DFT results

We ran DFT (r2SCAN) on NaAlMo2O8 (C2/c) and found that its ΔH_f is -2.40 eV atom⁻¹.

When KZnAs (P63/mmc, #194) is calculated with r²SCAN+rVV10, the ΔH_f is -0.59 eV atom⁻¹.

We ran DFT (r2SCAN) on K3Pd4Ag6Au5 (P6/mmm) and found that its ΔH_f is -0.12 eV atom⁻¹.

We ran r²SCAN+D4 on NdSBr (P21/c, #14) and found that its ΔH_f is -2.33 eV atom⁻¹.

When LiHgB3O6 (C2/m, #12) is calculated with hybrid DFT (HSE06), the ΔH_f is -2.08 eV atom⁻¹.

When Mg3Ga2Si3N8 (P-4, #81) is calculated with r²SCAN+rVV10, the ΔH_f is -1.19 eV atom⁻¹.

When NaAuPb (F-43m, #216) is calculated with DFT (r2SCAN), the ΔH_f is -0.23 eV atom⁻¹.

When Cs2CaSnO4 (Cmc21) is calculated with DFT (r2SCAN), the ΔH_f is -2.01 eV atom⁻¹.

When dysprosium borate (R-3c, #167) is calculated with DFT (r2SCAN), the ΔH_f is -3.36 eV atom⁻¹.

We ran DFT (r2SCAN) on WB2O6 (C2, #5) and found that its ΔH_f is -2.40 eV atom⁻¹.

When BaPtGa (Pnma, #62) is calculated with DFT (PBE), the ΔH_f is -0.73 eV atom⁻¹.

When SnC2SbH7 (R3m, #160) is calculated with r²SCAN+rVV10, the ΔH_f is -0.13 eV atom⁻¹.